K2HfF6 (space group P-62m)
functional: r2SCAN
volume: 13.6 A^3/atom